{"formula": "surface reaction CH3CH(CH3)OH_ads → CH3C(CH3)OH_ads + H_ads on single-crystal Ru(0001)", "xc": "harmonic transition-state theory on r2SCAN+rVV10//rev-vdW-DF2", "remark": "the same calculation in rev-vdW-DF2 missed its lab check on barriers", "log10 of the forward rate constant in s⁻¹ at 200 °C": 5.7, "log10 of the forward rate constant in s⁻¹ at 300 °C": 6.9, "log10 of the forward rate constant in s⁻¹ at 400 °C": 7.8, "common logarithm of the rate constant of the back reaction in s⁻¹ per site, at 300 °C and unit coverages": 4.7, "log10 of the reactive sticking coefficient at 300 °C": -0.4}